First-principles data

Q: What does rVV10 give for Ge-site In in GeSb2Se4 (R3m) (In doping level: 25%)?
A: The a is 4.107 angstrom, the unit-cell edge length c is 39.36 angstrom, the average distance from the dopant site to its 3 nearest neighbors is 2.778 angstrom and the ΔV/V (per-atom volumes) is 0.532 %.

Q: What does rev-vdW-DF2 give for ordered Cd0.5Zn0.5Se (11-20) (P3m1) (4.1 Å thin film)?
A: The E_vac − E_CBM is 3.87 eV.

Task: estimate the r²SCAN result for Ga2AlAs3 (010) (Imm2) (6.0 Å thin film).
Answer: mean distance to the closest neighbouring atom 2.437 angstrom, z_max − z_min of the slab's atomic positions 4.450 angstrom and shortest interatomic distance 2.423 angstrom

Q: What does HSE06 give for a neutral Si-on-Ge antisite (site 1 of 2) in ordered Ge0.5Si0.5C (P3m1) (32-atom supercell at -1% (0001) epitaxial strain)?
A: The calculated widest gap in the density of states around EF is 2.600 eV and the calculated HOMO-LUMO gap is 2.600 eV.

Task: estimate the SevenNet-0 (machine-learned potential) result for CdSiNSb (11-20) (P3m1) (3.9 Å thin film).
Answer: surface energy γ 0.26 J/m^2

Q: What does LDA give for CsCd4As3 (11-20) (R-3m) (11.2 Å thin film) (remark: doubtful: it includes the strain energy of another functional's geometry)?
A: The surface energy γ is 0.46 J/m^2.

Q: What does PW91 give for D019 Fe3Ge (0001) (8.3 Å thin film)?
A: The DOS within ~0.2 eV of EF is 0.737 states/eV per atom, the spin polarization near the Fermi level is -18.34 % and the maximum site-projected spin moment is 2.280 μ_B.

Task: estimate the r2SCAN+SOC result for RhPt (101) (P4/mmm) (20.3 Å thin film).
Answer: workfunction 5.42 eV

Task: estimate the optB88-vdW result for LaNbN2Cl2 (R3m).
Answer: CBM effective mass 1.64 m_0

Task: estimate the optB88-vdW result for Ti2Cl3IBr2 (Pm).
Answer: mean atomic volume 27.4 A^3/atom

Task: estimate the GGA-PBE result for a neutral Li interstitial in monoclinic ZrO2 (P21/c) (24-atom cell, Zr-rich).
Answer: E_f 0.90 eV

Q: What does GGA-PBE give for Si4GeC3 (P-43m)?
A: The DOS within ~0.4 eV of EF is 0.110 states/eV per atom.

Q: What does r²SCAN give for ScAlGa6O12 (P1)?
A: The E_form is -2.40 eV atom⁻¹.

Task: estimate the GGA-PBEsol result for a neutral W-on-Si antisite in tetragonal WSi2 (I4/mmm) (under -1.2% of biaxial strain in the (001) plane, 27-atom cell) (remark: doubtful).
Answer: DOS within ~0.4 eV of EF 0.324 states/eV per atom

Task: estimate the GGA-PBE result for Bi-site Sn in a sheet of BiSbSTe2 (substitution level 1/4).
Answer: workfunction 4.86 eV

Task: estimate the rev-vdW-DF2 result for TiPtS2Se2 (P-3m1).
Answer: a 3.552 angstrom and unit-cell edge length c 10.99 angstrom

Task: estimate the r2SCAN+D3(BJ) result for a neutral P vacancy in zinc-blende GaP (F-43m) (32-atom cell, Ga-rich) (remark: doubtful: it includes the strain energy of another functional's geometry).
Answer: E_f 3.11 eV

Task: estimate the GGA-PBE result for ordered Hf0.5Ti0.5O2 (010) (P21/m) (7.3 Å thin film).
Answer: E_vac − E_CBM 3.93 eV

Task: estimate the revPBE result for HfZr2CN2 (Immm).
Answer: DOS within ~0.2 eV of EF 0.270 states/eV per atom

Q: What does GGA-PBEsol give for Ga4PAs2Sb (Cm)?
A: The a is 13.41 angstrom, the unit-cell parameter b is 4.045 angstrom, the unit-cell edge length c is 7.007 angstrom, the calculated density is 5.162 g/cc, the mean distance to the closest neighbouring atom is 2.424 angstrom and the β (conventional cell) is 100.0 degrees.

Task: estimate the GGA-PBEsol result for HfZrO4 (P21/c).
Answer: direction-averaged hole mass mh (harmonic mean) 1.949 m_0

Q: What does LDA give for a neutral N vacancy (site 2 of 4) in ordered In0.75Ga0.25N (P3m1) (32 atoms per supercell, pure elements as reference) (remark: doubtful: it includes the strain energy of another functional's geometry)?
A: The E_f is 1.92 eV.

Task: estimate the LDA result for CSi3 (P-4m2).
Answer: a 3.384 angstrom, unit-cell edge length c 4.985 angstrom, calculated density 2.801 g/cc, mean distance to the closest neighbouring atom 2.036 angstrom and mean C–neighbor distance (4 nearest neighbors) 1.962 angstrom

Q: What does r²SCAN give for TaVO5 (Pmc21)?
A: The E_form is -2.71 eV atom⁻¹.